First-principles data

the aqueous oxidation of the Si-H bond of SiH(CH3)2-H (a cluster model of hydrogen-rich SiC or SiCO) by H2O2 (one-step oxidation pathway at c_etchant = 1 M, model with 3 additional explicit H₂O) was studied in LC-ωPBE-D3(BJ)/SMD//B3LYP-D4 (remark: this method missed its lab check), where its Gibbs energy of the reactant complex relative to the separated reactants (25 °C) equals 27.6 kJ/mol, its Gibbs energy of the transition state relative to the separated reactants (Si-O forms, H-O forms, Si-H breaks and O-O breaks, 25 °C) equals 166.1 kJ/mol and its Gibbs energy of the product complex relative to the separated reactants (25 °C) equals -413.7 kJ/mol.
Within PBE0-D3(BJ)/SMD//B3LYP-D4, the aqueous cleavage of the Ga-O bond of Ga(OH)2(H2O)-OGa(OH)2(H2O) (a cluster model of Ga2O3) by HBr (3 further explicit waters, etchant at 1 mol/L, its parts already together, a path on which the metal first binds the new group) (remark: this method missed its lab check; includes the metal's uptake of water; the metal may hold too few waters; forms with a further bridge, which can be much lower, were left out) is found to have a Gibbs energy of the reactant complex relative to the separated reactants (25 °C) of -27.6 kJ/mol and a Gibbs energy of the first transition state relative to the separated reactants (Ga-Br forms and H transfer, 25 °C) of -13.3 kJ/mol.
Within ωB97M-V/SMD//B3LYP-D4, Si–As bond rupture of SiF₃–AsH₂, a Si:As cluster model, by water-solvated OH⁻ (with 3 extra explicit water molecules and 1 M etchant, via an associative route) (remark: this method missed its lab check) is found to have a Gibbs energy of the reactant complex relative to the separated reactants (25 °C) of 35.5 kJ/mol, a Gibbs energy of the first intermediate relative to the separated reactants (adduct, 25 °C) of -66.4 kJ/mol, a Gibbs energy of the second transition state relative to the separated reactants (Si-As breaks, 25 °C) of -22.7 kJ/mol, a Gibbs energy of the second intermediate relative to the separated reactants (with the bond broken and a new group on the center, 25 °C) of -33.8 kJ/mol, a Gibbs energy of the third intermediate relative to the separated reactants (with the bond broken and a new group on the center, 25 °C) of -19.7 kJ/mol and a Gibbs energy of the product complex relative to the separated reactants (25 °C) of -147.1 kJ/mol.
the Si–H hydrolysis step for SiH₂(SiH₃)-H in water, facilitated by NH₃ (silicon cluster model) (with 3 extra explicit water molecules and 1 M etchant, via an associative route) was studied in PBE0-D3(BJ)/SMD//B3LYP-D4 (remark: this method missed its lab check), where its Gibbs energy of the reactant complex relative to the separated reactants (25 °C) equals 28.6 kJ/mol, its Gibbs energy of the first transition state relative to the separated reactants (Si-O forms and H transfer, 25 °C) equals 72.2 kJ/mol, its Gibbs energy of the intermediate relative to the separated reactants (adduct, 25 °C) equals 67.5 kJ/mol, its Gibbs energy of the second transition state relative to the separated reactants (Si-N forms, Si-H breaks and H transfer, 25 °C) equals 80.2 kJ/mol and its Gibbs energy of the product complex relative to the separated reactants (25 °C) equals -27.4 kJ/mol.
Al-As bond oxidation in an aqueous medium with Br₂ as the oxidizing agent (AlAs represented by an Al(OH)₂(H₂O)-AsH₂ cluster) (stepwise oxidative pathway, 1 M etchant, 3 added explicit waters) was studied in LC-ωPBE-D3(BJ)/SMD//B3LYP-D4 (remark: this method missed its lab check; includes the metal's uptake of water; the metal may hold too few waters), where its Gibbs energy of the reactant complex relative to the separated reactants (25 °C) equals 1.3 kJ/mol, its Gibbs energy of the first intermediate relative to the separated reactants (with the bond whole and no new group other than water on the metal after the oxidant has split, 25 °C) equals -212.8 kJ/mol, its Gibbs energy of the second intermediate relative to the separated reactants (with the bond whole and no new group other than water on the metal after the oxidant has split, 25 °C) equals -212.3 kJ/mol, its Gibbs energy of the third transition state relative to the separated reactants (Al-As breaks, 25 °C) equals -209.3 kJ/mol and its Gibbs energy of the product complex relative to the separated reactants (25 °C) equals -275.6 kJ/mol.
Within ωB97M-V/SMD//B3LYP-D4, the aqueous oxidation of the Si-H bond of SiH2(SiH3)-H (a cluster model of silicon) by peracetic acid (3 further explicit waters, etchant at 1 mol/L, one-step oxidation) (remark: this method missed its lab check) is found to have a Gibbs energy of the reactant complex relative to the separated reactants (25 °C) of 24.6 kJ/mol, a Gibbs energy of the transition state relative to the separated reactants (Si-O forms, H-O forms, Si-H breaks, O-O breaks and H transfer, 25 °C) of 141.8 kJ/mol and a Gibbs energy of the product complex relative to the separated reactants (25 °C) of -391.8 kJ/mol.
Within LC-ωPBE-D3(BJ)/SMD//B3LYP-D4, breaking of the Si-O bond of Si(OH)₂-O in ring Si(OH)₂O(SiH₂O)₂ (strained SiO₂ cluster) by water, with NH₃ assisting, in aqueous solution (with 3 extra explicit water molecules and 1 M etchant, via an associative route) (remark: this method missed its lab check) is found to have a Gibbs energy of the reactant complex relative to the separated reactants (25 °C) of 19.0 kJ/mol, a Gibbs energy of the first transition state relative to the separated reactants (Si-O forms and H transfer, 25 °C) of 49.7 kJ/mol, a Gibbs energy of the intermediate relative to the separated reactants (adduct, 25 °C) of 29.6 kJ/mol, a Gibbs energy of the second transition state relative to the separated reactants (Si-O breaks, 25 °C) of 50.3 kJ/mol and a Gibbs energy of the product complex relative to the separated reactants (25 °C) of 7.6 kJ/mol.
In–O bond cleavage in InCl₂(H₂O)-OIn(OH)₂(H₂O) (a cluster model of In₂O₃) by H₃PO₄ in aqueous solution (3 additional explicit waters, etchant concentration 1 mol/L, via initial coordination of the entering group to the metal) was studied in LC-ωPBE-D3(BJ)/SMD//B3LYP-D4 (remark: this method missed its lab check; includes the metal's uptake of water; the metal may hold too few waters; forms with a further bridge, which can be much lower, were left out), where its Gibbs energy of the reactant complex relative to the separated reactants (25 °C) equals -51.3 kJ/mol, its Gibbs energy of the intermediate relative to the separated reactants (with the bond whole and a new group other than water on the metal, 25 °C) equals -90.3 kJ/mol, its Gibbs energy of the second transition state relative to the separated reactants (In-O breaks and H transfer, 25 °C) equals -57.9 kJ/mol and its Gibbs energy of the product complex relative to the separated reactants (25 °C) equals -71.9 kJ/mol.
Si-Si bond cleavage in SiH(SiH₃)F-SiH₃ (a cluster model of silicon) by NH₂O⁻ in aqueous solution (with 3 extra explicit water molecules and 1 M etchant, via an associative route) was studied in DLPNO-CCSD(T)/CBS//B3LYP-D4 plus ωB97M-V/SMD solvation (remark: this method missed its lab check), where its Gibbs energy of the reactant complex relative to the separated reactants (25 °C) equals 28.7 kJ/mol, its Gibbs energy of the first intermediate relative to the separated reactants (adduct, 25 °C) equals -33.5 kJ/mol, its Gibbs energy of the second intermediate relative to the separated reactants (with the bond broken and a new group on the center, 25 °C) equals 13.5 kJ/mol, its Gibbs energy of the third transition state relative to the separated reactants (Si-O forms, 25 °C) equals 21.0 kJ/mol, its Gibbs energy of the third intermediate relative to the separated reactants (with the bond broken and a new group on the center, 25 °C) equals 27.1 kJ/mol and its Gibbs energy of the product complex relative to the separated reactants (25 °C) equals -131.1 kJ/mol.
Within ωB97M-V/C-PCM//B3LYP-D4, the aqueous cleavage of the Ge-Si bond of GeH2(SiH3)-SiH3 (a cluster model of SiGe) by OH⁻ (4 further explicit waters, etchant at 1 mol/L, direct path with no adduct) (remark: this method missed its lab check) is found to have a Gibbs energy of the reactant complex relative to the separated reactants (25 °C) of 40.2 kJ/mol, a Gibbs energy of the intermediate relative to the separated reactants (with the bond broken and a new group on the center, 25 °C) of 105.1 kJ/mol, a Gibbs energy of the second transition state relative to the separated reactants (H transfer, 25 °C) of 120.6 kJ/mol and a Gibbs energy of the product complex relative to the separated reactants (25 °C) of 29.6 kJ/mol.
Within ωB97M-V/C-PCM//B3LYP-D4, the aqueous cleavage of the Si-O bond of SiF-O at a corner of the cube Si8O12, whose other corners bear H (a cluster model of SiO2) by HF with H3O⁺ (with 3 extra water molecules treated explicitly, 1 mol L⁻¹ preassembled etchant, via an associative pathway) (remark: this method missed its lab check) is found to have a Gibbs energy of the reactant complex relative to the separated reactants (25 °C) of 43.3 kJ/mol, a Gibbs energy of the first transition state relative to the separated reactants (Si-F forms and H transfer, 25 °C) of 89.0 kJ/mol, a Gibbs energy of the intermediate relative to the separated reactants (adduct, 25 °C) of 80.7 kJ/mol, a Gibbs energy of the second transition state relative to the separated reactants (Si-O breaks and H transfer, 25 °C) of 79.1 kJ/mol and a Gibbs energy of the product complex relative to the separated reactants (25 °C) of 23.7 kJ/mol.
Within ωB97M-V/SMD//B3LYP-D4, the cleavage of the Si-N bond in Si(OH)₃-NHSi(OH)₃ (Si3N4 cluster model) by aqueous HF in the presence of HCl (with 3 extra water molecules treated explicitly, 1 mol L⁻¹ preassembled etchant, via an associative pathway) (remark: this method missed its lab check) is found to have a Gibbs energy of the reactant complex relative to the separated reactants (25 °C) of 8.0 kJ/mol, a Gibbs energy of the first transition state relative to the separated reactants (Si-F forms and H transfer, 25 °C) of 10.6 kJ/mol, a Gibbs energy of the intermediate relative to the separated reactants (adduct, 25 °C) of -33.0 kJ/mol, a Gibbs energy of the second transition state relative to the separated reactants (Si-N breaks, 25 °C) of -18.2 kJ/mol and a Gibbs energy of the product complex relative to the separated reactants (25 °C) of -81.5 kJ/mol.
the aqueous cleavage of the Si-O bond of SiF3-OSiH3 (a cluster model of SiO2) by acid hydrolysis with H3O⁺ (1 further explicit water, etchant at 1 mol/L, associative path) was studied in r2SCAN-D4/SMD//B3LYP-D4 (remark: this method missed its lab check; with so few waters the separated reactants lie too high, so the etchant seems too reactive), where its Gibbs energy of the reactant complex relative to the separated reactants (25 °C) equals 32.6 kJ/mol, its Gibbs energy of the first transition state relative to the separated reactants (Si-O forms, 25 °C) equals 85.4 kJ/mol, its Gibbs energy of the first intermediate relative to the separated reactants (adduct, 25 °C) equals 77.5 kJ/mol, its Gibbs energy of the second transition state relative to the separated reactants (2 H transfers, 25 °C) equals 108.2 kJ/mol and its Gibbs energy of the product complex relative to the separated reactants (25 °C) equals 61.4 kJ/mol.
the aqueous oxidation of the Si-H bond of SiH(CH3)2-H (a cluster model of hydrogen-rich SiC or SiCO) by peracetic acid (one-step oxidation pathway at c_etchant = 1 M, model with 3 additional explicit H₂O) was studied in ωB97M-V/C-PCM//B3LYP-D4 (remark: this method missed its lab check), where its Gibbs energy of the reactant complex relative to the separated reactants (25 °C) equals 33.1 kJ/mol and its Gibbs energy of the product complex relative to the separated reactants (25 °C) equals -411.9 kJ/mol.
Within ωB97M-V/C-PCM//B3LYP-D4, the wet-etch step in which aqueous HF₂⁻ breaks the Si-H bond of the silicon model cluster SiH(SiH₃)F-H (with 3 extra explicit water molecules and 1 M etchant, via an associative route) (remark: this method missed its lab check) is found to have a Gibbs energy of the reactant complex relative to the separated reactants (25 °C) of 22.7 kJ/mol, a Gibbs energy of the intermediate relative to the separated reactants (adduct, 25 °C) of 6.3 kJ/mol, a Gibbs energy of the second transition state relative to the separated reactants (Si-O forms, Si-H breaks and H transfer, 25 °C) of 56.1 kJ/mol and a Gibbs energy of the product complex relative to the separated reactants (25 °C) of -94.7 kJ/mol.
the aqueous oxidation of the Ge-Si bond of GeH2(OH)-SiH3 (a cluster model of SiGe) by ClO⁻ (3 further explicit waters, etchant at 1 mol/L, multistep oxidation) was studied in LC-ωPBE-D3(BJ)/SMD//B3LYP-D4 (remark: this method missed its lab check), where its Gibbs energy of the reactant complex relative to the separated reactants (25 °C) equals 24.7 kJ/mol, its Gibbs energy of the intermediate relative to the separated reactants (adduct, 25 °C) equals 40.0 kJ/mol, its Gibbs energy of the second transition state relative to the separated reactants (Si-O forms, Ge-Si breaks and O-Cl breaks, 25 °C) equals 52.6 kJ/mol and its Gibbs energy of the product complex relative to the separated reactants (25 °C) equals -403.7 kJ/mol.
Within DLPNO-CCSD(T)/CBS//B3LYP-D4 plus ωB97M-V/SMD solvation, the aqueous cleavage of the Si-P bond of SiH2(OH)-PH2 (a cluster model of phosphorus-doped silicon) by HF with H3O⁺ (3 further explicit waters, etchant at 1 mol/L, its parts already together, associative path) (remark: this method missed its lab check) is found to have a Gibbs energy of the reactant complex relative to the separated reactants (25 °C) of 25.9 kJ/mol, a Gibbs energy of the first transition state relative to the separated reactants (Si-F forms and 2 H transfers, 25 °C) of 60.1 kJ/mol, a Gibbs energy of the first intermediate relative to the separated reactants (adduct, 25 °C) of 11.9 kJ/mol, a Gibbs energy of the second transition state relative to the separated reactants (H transfer, 25 °C) of 45.5 kJ/mol, a Gibbs energy of the second intermediate relative to the separated reactants (adduct, 25 °C) of 5.5 kJ/mol and a Gibbs energy of the third intermediate relative to the separated reactants (adduct, 25 °C) of -7.5 kJ/mol.
Within ωB97M-V/C-PCM//B3LYP-D4, the aqueous-phase peracetic acid oxidation of the Si-Ge bond in a Si(GeH₃)(OH)F-GeH₃ cluster representing SiGe (stepwise oxidative pathway, 1 M etchant, 3 added explicit waters) (remark: this method missed its lab check) is found to have a Gibbs energy of the reactant complex relative to the separated reactants (25 °C) of 31.8 kJ/mol, a Gibbs energy of the first transition state relative to the separated reactants (Si-O forms and H transfer, 25 °C) of 56.0 kJ/mol, a Gibbs energy of the intermediate relative to the separated reactants (adduct, 25 °C) of 45.7 kJ/mol, a Gibbs energy of the second transition state relative to the separated reactants (Ge-O forms, Si-Ge breaks and O-O breaks, 25 °C) of 70.0 kJ/mol and a Gibbs energy of the product complex relative to the separated reactants (25 °C) of -450.5 kJ/mol.
the splitting of GeH₂(OH)-SiH₃ (model cluster for SiGe) at its Ge–Si bond by the HF₂⁻ anion together with the NH₄⁺ cation in aqueous medium (1 M pre-complexed etchant, +3 explicit H2O, direct reaction, no adduct formed) was studied in LC-ωPBE-D3(BJ)/SMD//B3LYP-D4 (remark: this method missed its lab check), where its Gibbs energy of the reactant complex relative to the separated reactants (25 °C) equals 21.7 kJ/mol, its Gibbs energy of the transition state relative to the separated reactants (Ge-F forms, Ge-Si breaks and H transfer, 25 °C) equals 162.8 kJ/mol and its Gibbs energy of the product complex relative to the separated reactants (25 °C) equals -6.8 kJ/mol.
the aqueous cleavage of the Si-H bond of Si-H on the dimer of a nine-atom cage cut from Si(100) and capped with H (a cluster model of silicon) by F⁻ (with 3 extra explicit water molecules and 1 M etchant, via an associative route) was studied in r2SCAN-D4/SMD//B3LYP-D4 (remark: this method missed its lab check), where its Gibbs energy of the reactant complex relative to the separated reactants (25 °C) equals 33.5 kJ/mol, its Gibbs energy of the first transition state relative to the separated reactants (Si-F forms, 25 °C) equals 70.7 kJ/mol, its Gibbs energy of the intermediate relative to the separated reactants (adduct, 25 °C) equals 53.6 kJ/mol and its Gibbs energy of the second transition state relative to the separated reactants (Si-H breaks and H transfer, 25 °C) equals 116.6 kJ/mol.
Within LC-ωPBE-D3(BJ)/SMD//B3LYP-D4, Ge–O bond cleavage in Ge(OGeH₃)₂(OH)-OGeH₃ (a cluster model of GeO₂) by HCl in aqueous solution (with 3 extra water molecules treated explicitly, 1 mol L⁻¹ preassembled etchant, via an associative pathway) (remark: this method missed its lab check) is found to have a Gibbs energy of the reactant complex relative to the separated reactants (25 °C) of 8.8 kJ/mol, a Gibbs energy of the first transition state relative to the separated reactants (Ge-Cl forms and H transfer, 25 °C) of 27.5 kJ/mol, a Gibbs energy of the first intermediate relative to the separated reactants (adduct, 25 °C) of 18.8 kJ/mol, a Gibbs energy of the second intermediate relative to the separated reactants (adduct, 25 °C) of 19.2 kJ/mol, a Gibbs energy of the second transition state relative to the separated reactants (Ge-O breaks, 25 °C) of 28.7 kJ/mol and a Gibbs energy of the product complex relative to the separated reactants (25 °C) of 15.7 kJ/mol.
Si-N bond scission by aqueous H₂SO₄ in Si(OH)₃-NH₂ (a model cluster for Si3N4) (with 3 extra water molecules treated explicitly, 1 mol L⁻¹ preassembled etchant, via an associative pathway) was studied in r2SCAN-D4/SMD//B3LYP-D4 (remark: this method missed its lab check), where its Gibbs energy of the reactant complex relative to the separated reactants (25 °C) equals -30.4 kJ/mol.
Within ωB97M-V/SMD//B3LYP-D4, the aqueous cleavage of the Si-As bond of SiH2(OH)-AsH2 (a cluster model of arsenic-doped silicon) by acid hydrolysis with H3O⁺ (with 3 extra explicit water molecules and 1 M etchant, via an associative route) (remark: this method missed its lab check; probably too high, as the hydronium must stay beside the bond) is found to have a Gibbs energy of the reactant complex relative to the separated reactants (25 °C) of 32.4 kJ/mol, a Gibbs energy of the first transition state relative to the separated reactants (2 H transfers, 25 °C) of 87.9 kJ/mol, a Gibbs energy of the first intermediate relative to the separated reactants (with the bond whole, 25 °C) of 64.0 kJ/mol, a Gibbs energy of the second intermediate relative to the separated reactants (adduct, 25 °C) of 35.2 kJ/mol and a Gibbs energy of the product complex relative to the separated reactants (25 °C) of -28.6 kJ/mol.
Within ωB97M-V/C-PCM//B3LYP-D4, the aqueous oxidation of the Si-Ge bond in SiH(GeH₃)(OH)-GeH₃, a cluster model of SiGe, by peracetic acid with HF (multi-step oxidation pathway, 3 extra explicit waters, 1 mol L⁻¹ pre-associated etchant) (remark: this method missed its lab check) is found to have a Gibbs energy of the reactant complex relative to the separated reactants (25 °C) of 23.4 kJ/mol, a Gibbs energy of the first transition state relative to the separated reactants (Si-O forms and H transfer, 25 °C) of 71.2 kJ/mol, a Gibbs energy of the intermediate relative to the separated reactants (adduct, 25 °C) of 70.9 kJ/mol, a Gibbs energy of the second transition state relative to the separated reactants (Ge-O forms, Si-Ge breaks, O-O breaks and 2 H transfers, 25 °C) of 82.4 kJ/mol and a Gibbs energy of the product complex relative to the separated reactants (25 °C) of -430.8 kJ/mol.